Simulation summary

With r²SCAN+rVV10, we obtain for Ge on the P site in Zn2MnPN4 (Fmm2) (1 out of 4) (remark: doubtful) a total magnetic moment per cell of 0.434 μB and a max. atomic spin moment ms of 3.488 μB. Calculations on a neutral I vacancy (4-fold site) in KYIn2I6 (R3) (30-atom cell) with r2SCAN yield a total magnetic moment per cell of 1 μB and a max. atomic spin moment ms of 0.308 μB.